| Crystal | Symmetry | Case | Functional | Remark | Result |
|---|---|---|---|---|---|
| orthorhombic Ir₅Ru | Cmmm | (001) biaxial strain, ε = +1% | WC | - | density of states within about 0.2 eV of the Fermi energy 0.892 states/eV per atom |
| orthorhombic Al₅Ta₃ | Fmm2 | - | HSEsol | - | density of states within about 0.2 eV of the Fermi energy 0.443 states/eV per atom |
| trigonal AsGeMo | P3₂12 | - | optB88-vdW | - | density of states within about 0.2 eV of the Fermi energy 0.715 states/eV per atom |
| rhombohedral CGe₉ | R3m | - | GFN1-xTB (tight binding) | - | density of states within about 0.2 eV of the Fermi energy 0.129 states/eV per atom |
| tetragonal PdRhSc₂ | P4/mmm | - | r²SCAN | - | density of states within about 0.2 eV of the Fermi energy 0.504 states/eV per atom; mean Fermi velocity ⟨v_F⟩ 5.724 10⁵ m/s; ħω_p (directional average) 5.478 eV; Drude plasma frequency for light polarized in the basal plane 4.738 eV; bare c-axis plasma frequency ω_p,c 6.717 eV; ⟨ρλ⟩ (orientational average) 11.07 10⁻¹⁶ Ω m² |
| trigonal FeNa₂O₂ | P3̄m1 | - | PBEsol+SOC | not the ground state | density of states within about 0.2 eV of the Fermi energy 0.468 states/eV per atom; maximum atom-resolved spin moment 3.857 μ_B; max. abs. orbital moment on a single atom 0.026 μ_B |
| trigonal PtSnTe₆Ti | P3m1 | - | r2SCAN+D3(BJ) | - | density of states within about 0.2 eV of the Fermi energy 0.404 states/eV per atom |
| SnGe3 | P-4m2 | +1% biaxial strain in the (001) plane, other dimensions held | MN15-L | - | density of states within about 0.2 eV of the Fermi energy 0.021 states/eV per atom |